NaLi2LaBi2 (space group P-3m1) | optB86b-vdW | shear modulus (Hill average) 28.69 GPa | Young's modulus (Hill average) 68.18 GPa | elastic constant C11 80.34 GPa | elastic constant C12 15.29 GPa | elastic constant C13 19.18 GPa
MgCd$_4$S$_4$Se (space group #44) | PBEsol | shear modulus (Hill average) 16.94 GPa | Young's modulus (Hill average) 46.37 GPa | Poisson's ratio (Hill average) 0.369 | longitudinal speed of sound in a polycrystal 4.240 km/s | transverse speed of sound in a polycrystal 1.934 km/s
yttrium oxide Y$_3$O (space group #182) | SevenNet-l3i5 (machine-learned potential) | shear modulus (Hill average) 13.19 GPa | Young's modulus (Hill average) 37.70 GPa | elastic constant C11 100.5 GPa | elastic constant C12 81.70 GPa | elastic constant C13 71.74 GPa | elastic constant C33 159.4 GPa
strontium lithium antimonide SrLiSb (space group #194) | MACE-MPA-0 (machine-learned potential) | shear modulus (Hill average) 28.92 GPa | Young's modulus (Hill average) 68.87 GPa | elastic constant C11 82.61 GPa | elastic constant C12 14.97 GPa | elastic constant C13 23.08 GPa | elastic constant C33 51.37 GPa
titanium niobium germanide Ti$_2$Nb$_2$Ge$_3$ (space group #166) | MACE-MPA-0 (machine-learned potential) (remark: doubtful: it relaxed to a cell whose proportions differ from the given one's by over 8%) | shear modulus (Hill average) 29.48 GPa | Young's modulus (Hill average) 81.41 GPa | elastic constant C11 137.2 GPa | elastic constant C12 86.41 GPa | elastic constant C13 114.3 GPa | elastic constant C33 137.5 GPa
Fe-Zn-Al compound FeZn$_2$Al$_6$ (space group #189) | PET-OMat-S (machine-learned potential) | shear modulus (Hill average) 35.69 GPa | Young's modulus (Hill average) 93.80 GPa | elastic constant C11 157.7 GPa | elastic constant C12 58.10 GPa | elastic constant C13 56.44 GPa | elastic constant C33 111.1 GPa
MgY$_2$SiN$_4$ (space group #121) | SevenNet-0 (machine-learned potential) | shear modulus (Hill average) 40.98 GPa | Young's modulus (Hill average) 110.4 GPa | elastic constant C11 175.9 GPa | elastic constant C12 98.29 GPa | elastic constant C13 101.3 GPa | elastic constant C33 138.0 GPa
Hg$_3$STe$_2$ (space group #156), constrained to the Cd$_3$STe$_2$ lattice | PBEsol | shear modulus (Hill average) 12.19 GPa | Young's modulus (Hill average) 33.78 GPa | elastic constant C11 65.48 GPa | elastic constant C12 43.49 GPa | elastic constant C13 36.05 GPa | elastic constant C33 82.34 GPa
Mo-Co-Ni compound MoCo$_2$Ni (space group #123) | PET-OMat-S (machine-learned potential) | shear modulus (Hill average) 107.8 GPa | Young's modulus (Hill average) 280.2 GPa | elastic constant C11 331.6 GPa | elastic constant C12 185.1 GPa | elastic constant C13 178.1 GPa | elastic constant C33 345.8 GPa
hafnium zirconium selenide HfZr$_2$Se$_6$ (space group #163) | PET-OMat-S+D3(BJ) (machine-learned potential) | shear modulus (Hill average) 28.99 GPa | Young's modulus (Hill average) 70.44 GPa | highest zone-centre vibration of the computed cell 257.0 cm⁻¹ | energy relative to the P-31m order with 67% unlike pairs -0.058 meV/atom | Poisson's ratio (Hill average) 0.215
CrV2MoN4 (space group P3m1), P3m1 order with 4% unlike pairs | SevenNet-l3i5 (machine-learned potential) | shear modulus (Hill average) 128.7 GPa | Young's modulus (Hill average) 337.1 GPa | elastic constant C11 429.3 GPa | elastic constant C12 184.9 GPa | elastic constant C13 182.2 GPa | elastic constant C33 783.5 GPa
Ta9Nb2 (space group C2/m) | PET-OMAD-S (machine-learned potential) | shear modulus (Hill average) 23.47 GPa | Young's modulus (Hill average) 67.33 GPa | Poisson's ratio (Hill average) 0.434 | longitudinal speed of sound in a polycrystal 3.608 km/s | transverse speed of sound in a polycrystal 1.230 km/s | elastic Debye temperature 159.9 K